Calculations on the Cl_Se defect (site 2 of 2) in Pt₃Se₄ [R3̄m, no. 166] (sublattice concentration 1/16) with PET-MAD-S 1.6 (machine-learned potential) (remark: doubtful: it includes the strain energy of another functional's geometry) yield a substitution energy of 0.10 eV. Calculations on the Mg_In defect in In₂Pd₉La [P4/mmm, no. 123] (sublattice concentration 1/4) with r2SCAN yield a substitution energy of 0.11 eV. With r2SCAN+SOC, we obtain for the Ge_Pb defect (14-fold site) in Pb₃Li₈ [C2/m, no. 12] (sublattice concentration 1/9) (remark: doubtful: it includes the strain energy of another functional's geometry) a substitution energy of 0.27 eV. With PBEsol, we obtain for the Pb_Al defect in Al [I4/mmm, no. 139] (sublattice concentration 1/36) a substitution energy of 1.34 eV.